DFT results

1. TaNbN2 [P-6m2, hexagonal]: GGA-PBEsol computed band gap 0.00 eV